DFT results

r2SCAN run on InGaZnO4 (amorphous), Zn atom (bonded to 5 O; 3.00 Å from the defect) at an O vacancy holding one H (charge -1; as H on metal; the missing O was bonded to 1 In and 3 Zn; nearest metals In at 1.4 Å, Zn at 2.2 Å, Zn at 2.4 Å, Zn at 3.0 Å and In at 3.2 Å) (remark: not checked against measurements; a learned potential made the glass; metals trap two of the electrons, and in HSE06 such forms are almost never as stable as charge +1; includes a lasting rearrangement of the glass; without the cell's charged background, about 0.2 eV higher per unit of positive charge; with the core hole its sign may differ) finished: initial-state contribution to the Zn 1s binding energy shift from the average over Zn atoms in the defect-free film = 0.47 eV, initial-state ΔBE(Zn 1s) vs. the same atom without the defect = 0.41 eV